First-principles data

r²SCAN predicts that Y4CON2 (I4/mmm) has a mean Bader basin volume V_Bader of Y of 13.3 Å3, a mean Bader basin volume V_Bader of C of 18.6 Å3, a mean Bader basin volume V_Bader of O of 14.3 Å3 and a mean Bader basin volume V_Bader of N of 16.7 Å3.